First-principles data

compound & symmetry & system & theory & remark & result \\
\hline
TaN(100) (cubic, clean, distorted) & - & F atom (bonded to Si, and to Ta of the surface; one of 3 alike) of intact adsorbed SiF4, θ = 0.65 nm⁻² & r2SCAN ΔSCF on r2SCAN+rVV10 geometries & not checked against measurements; the thin slab distorts; the surface is metastable, as it has a lower form; partly dissociated, with a bond stretched by over 18%; the slab is probably too thin, so it may be 0.4 eV off & F 1s binding energy shift relative to F bonded to Si in gas-phase SiF$_4$ (work function of the adsorbate-free surface added) -5.41 eV; F 1s BE shift, initial-state part (adsorbate-free surface WF added, reference: F bonded to Si in gas-phase SiF$_4$) -1.64 eV; F 1s BE shift due to final-state effects, referenced to F bound to Si in SiF$_4$ vapor (WF of the adsorbate-free surface added to the BE) -3.77 eV \\
bare AlN(10-10) & - & F atom (bonded to C, and to Al of the surface) of intact adsorbed hexafluorobutadiene, coverage 1.08 per nm² & r2SCAN ΔSCF on r2SCAN+rVV10 geometries & not checked against measurements; at best metastable, as a reacted form is lower & F 1s XPS chemical shift with respect to the F atom of gas-phase C$_4$F$_6$ that is bound to C and lies 1.35 Å from its non-hydrogen neighbour -0.77 eV; initial-state part of the F 1s shift (relative to F bonded to C in gaseous C4F6, 1.35 Å from its heavy neighbour) 1.09 eV; final-state (screening) part of the F 1s shift (relative to F bonded to C in gaseous C4F6, 1.35 Å from its heavy neighbour) -1.86 eV \\
bare MgO (100) substrate & - & F atom (in FN; bonded to N, and to Mg of the surface) of reacted NF3 (split into FN (on Mg and O) and 2 × F (on Mg)), θ = 0.71 nm⁻² & HSE06 ΔSCF on r2SCAN+rVV10 geometries & not checked against measurements; other products may be lower; less sure, as electrons probably drifted into a level that the hole pulls down & F 1s XPS chemical shift referenced to the F atom bonded to N in the free NF$_3$ molecule -5.31 eV \\
ZrO$_2$($\bar{1}$11) (monoclinic, hydroxylated, bridging OH at 4.5 nm⁻²) & - & F atom (bonded to Hf; one of 2 alike) of intact adsorbed HfF4, θ = 0.75 nm⁻² & r2SCAN ΔSCF on r2SCAN+rVV10 geometries & not checked against measurements; a bond of the surface opens & F 1s XPS chemical shift referenced to the F atom bonded to Hf in the free HfF$_4$ molecule -3.03 eV; F 1s BE shift, initial-state part (reference: F bonded to Hf in gas-phase HfF$_4$) -1.74 eV; electronic relaxation part of the fluorine 1s XPS shift, referenced to F attached to Hf in HfF$_4$ vapour -1.29 eV \\
bare (001) surface of monoclinic HfO$_2$ & - & F atom (bonded to Xe, and to Hf of the surface) of intact adsorbed XeF2, θ = 0.95 nm⁻² & HSE06 ΔSCF on r2SCAN+rVV10 geometries & not checked against measurements; the surface is metastable, as it has a lower form; at best metastable, as a reacted form is lower; less sure, as electrons probably drifted into a level that the hole pulls down & F 1s XPS chemical shift referenced to the F atom bonded to Xe in the free XeF$_2$ molecule -0.11 eV \\
hydroxylated α-Al$_2$O$_3$(0001) surface with 15.3 bridging OH groups per nm² & - & F atom (bonded to Nb; accepting an H bond from O; one of 5 alike) of intact adsorbed NbF5, θ = 0.73 nm⁻² & HSE06 ΔSCF on r2SCAN+rVV10 geometries & not checked against measurements; a bond of the surface opens; less sure, as electrons probably drifted into a level that the hole pulls down & F 1s BE shift from the 5-atom average of F bonded to Nb in gas-phase NbF$_5$ -2.89 eV \\
Si(100)-(2×1), with one H on each dimer atom & - & F atom (in C5H3F6O2; bonded to C; one of 6 alike) of reacted hexafluoroacetylacetone (enol) (turned into C5H3F6O2 (with H from the slab, on Si)), coverage 0.85 per nm² & r2SCAN ΔSCF on r2SCAN+rVV10 geometries & not checked against measurements; other products may be lower & F 1s binding energy shift with respect to F bonded to C in Hhfac vapor, average of 6 like atoms -1.70 eV; initial-state part of the F 1s shift (relative to F bonded to C in gaseous Hhfac, a mean over 6 such atoms) -0.87 eV; final-state (screening) part of the F 1s shift (relative to F bonded to C in gaseous Hhfac, a mean over 6 such atoms) -0.83 eV \\
bare GaN (10$\bar{1}$0) substrate & - & F atom (bonded to C; one of 6 alike) of intact adsorbed hexafluoroacetylacetone (enol), θ = 1.01 nm⁻² & r2SCAN ΔSCF on r2SCAN+rVV10 geometries & not checked against measurements; at best metastable, as a reacted form is lower & F 1s binding energy shift with respect to F bonded to C in Hhfac vapor, average of 6 like atoms -1.73 eV; initial-state part of the F 1s shift (relative to F bonded to C in gaseous Hhfac, a mean over 6 such atoms) -0.58 eV; final-state (screening) part of the F 1s shift (relative to F bonded to C in gaseous Hhfac, a mean over 6 such atoms) -1.15 eV \\
a-InGaZnO$_4$ (6.9 OH/nm²) & - & F atom (bonded to In of the surface; F-surface In 2.15 Å) of reacted ClF3 (split into ClF2O (with O from the slab, on In) and F (on In)), θ = 0.86 nm⁻² & PBEsol ΔSCF on r2SCAN+rVV10 geometries & not checked against measurements; one small patch, and a learned potential made the glass; the surface is metastable, as it has a lower form; other products may be lower & F 1s BE shift from the 3-atom average of F bonded to Cl in gas-phase ClF$_3$ -4.90 eV \\
bare Ru(0001) surface & - & F atom (bonded to S, and to Ru of the surface; one of 2 alike) of intact adsorbed SF4, θ = 0.99 nm⁻² & RPBE ΔSCF on r2SCAN+rVV10 geometries & not checked against measurements; at best metastable, as a reacted form is lower & ΔE$_B$(F 1s) + Φ(adsorbate-free surface), relative to gaseous SF$_4$ F bonded to S at 1.66 Å -3.99 eV \\
bare Co(0001) surface & - & F atom (in F4W; bonded to W, and to Co of the surface; one of 2 alike) of the adsorbed product of the step WF5* → WF4* + F* (earlier: WF6 dissociates at its bond to F), θ = 1.19 nm⁻² & r2SCAN ΔSCF on r2SCAN+rVV10 geometries & not checked against measurements; the product may have lower forms & F 1s binding energy shift relative to F bonded to W in gas-phase WF$_6$ (work function of the adsorbate-free surface added) -3.75 eV; F 1s BE shift, initial-state part (adsorbate-free surface WF added, reference: F bonded to W in gas-phase WF$_6$) -0.81 eV; F 1s BE shift due to final-state effects, referenced to F bound to W in WF$_6$ vapor (WF of the adsorbate-free surface added to the BE) -2.94 eV \\
β-Si$_3$N$_4$(0001) (6.0 NH$_2$/nm², 6.0 NH/nm²) & - & F atom (bonded to N of the surface) of reacted ClF3 (split into ClF2 (with no bond to the surface) and F (on N)), θ = 0.67 nm⁻² & HSE06 ΔSCF on r2SCAN+rVV10 geometries & not checked against measurements; other products may be lower; less sure, as electrons probably drifted into a level that the hole pulls down & F 1s BE shift from the 3-atom average of F bonded to Cl in gas-phase ClF$_3$ -2.17 eV \\
hydroxylated α-cristobalite SiO$_2$(101) (single silanols, 4.9 OH/nm²) & - & F atom (in F4W; bonded to W; one of 2 alike) of the adsorbed product of the step O-H* + O-WF5* → (O)2WF4* + HF (earlier: WF6 binds at O-H and loses F as HF), θ = 0.61 nm⁻² & HSE06 ΔSCF on r2SCAN+rVV10 geometries & not checked against measurements; the product may have lower forms; less sure, as electrons probably drifted into a level that the hole pulls down & F 1s XPS chemical shift referenced to the F atom bonded to W in the free WF$_6$ molecule -1.96 eV \\
hydroxyl-terminated wurtzite ZnO(0001) with bridging OH at a surface density of 5.6 nm⁻² & - & F atom (bonded to C; one of 6 alike) of intact adsorbed hexafluoroacetylacetone (enol), θ = 0.92 nm⁻² & r2SCAN ΔSCF on r2SCAN+rVV10 geometries & not checked against measurements; the slab has an unscreened polarization field; a bond of the surface opens & F 1s binding energy shift with respect to F bonded to C in Hhfac vapor, average of 6 like atoms -3.30 eV; initial-state part of the F 1s shift (relative to F bonded to C in gaseous Hhfac, a mean over 6 such atoms) -2.17 eV; final-state (screening) part of the F 1s shift (relative to F bonded to C in gaseous Hhfac, a mean over 6 such atoms) -1.13 eV \\
bare Cu2O(111) & - & F atom (bonded to C; one of 6 alike) of intact adsorbed hexafluoroacetylacetone (enol), coverage 0.81 per nm² & PBEsol ΔSCF on r2SCAN+rVV10 geometries & not checked against measurements; another termination may be more stable; the surface is metastable, as it has a lower form; includes a rearrangement of the slab; at best metastable, as a reacted form is lower; less sure, as electrons probably drifted into a level that the hole pulls down & F 1s binding energy shift with respect to F bonded to C in Hhfac vapor, average of 6 like atoms -2.03 eV \\
gaseous hafnium tetrafluoride (HfF4) & - & F atom (bonded to Hf; one of 4 alike), gas phase, single molecule & all-electron r2SCAN ΔSCF on r2SCAN+rVV10 geometries & its lab check passed, but lacked some of these elements & F 1s XPS chemical shift referenced to the F atom bonded to H in the free HF molecule -1.68 eV \\
CaF2 & Fm-3m & La on Ca's site next to O on F's site, charge 0, atom: F with 3 Ca at 2.38 to 2.39 Å and 1 La at 2.45 Å, 2.5 Å from the defect & HSE06 ΔSCF on r2SCAN geometries & such values missed their lab check, which had only other elements & F 1s core-level binding energy shift from the defect-free crystal 0.29 eV \\
A-type lanthanum oxide & - & hafnium-fluorine pair ($\mathrm{Hf_{La}}$–$\mathrm{F_{O}}$), charge +2, on the O site with 6 La at 2.73 Å, atom: F with 5 La at 2.64 to 2.76 Å, 6 O at 2.96 to 3.19 Å and 1 Hf at 3.24 Å, part of the defect & PBEsol ΔSCF on r2SCAN geometries & such values missed their lab check, which had only other elements & F 1s XPS chemical shift vs. F on the O site (q = +1) -0.11 eV \\
hafnon (hafnium silicate) & - & yttrium-fluorine pair ($\mathrm{Y_{Hf}}$–$\mathrm{F_{O}}$), charge 0, atom: F with 1 Si at 1.66 Å, 1 Y at 2.32 Å and 1 Hf at 2.47 Å, part of the defect & PBEsol ΔSCF on r2SCAN geometries & such values missed their lab check, which had only other elements & F 1s XPS chemical shift vs. F on the O site (q = +1) -0.33 eV \\
bare Pt(111) surface & - & F atom (bonded to Pt of the surface) of adsorbed atomic F, θ = 0.94 nm⁻² & RPBE ΔSCF on r2SCAN+rVV10 geometries & not checked against measurements & F 1s binding energy shift relative to F bonded to H in gas-phase HF (work function of the adsorbate-free surface added) -7.32 eV \\